Computed values

A K interstitial in orthorhombic ordered Mg₀.₅Zn₀.₅O (Pmc2₁) (atomically ordered alloy, growth limit most favourable to defect formation, potassium chemical potential of -0.62 eV measured from the element) was studied in r2SCAN with HSE06 band edges + a hydrogenic model with r2SCAN's band mass (remark: a lower state may be missing; the host itself is unstable; the chemical potentials are unsure; not checked against measurements), where its formation energy with Fermi level at valence band top (charge 0) equals 4.67 eV.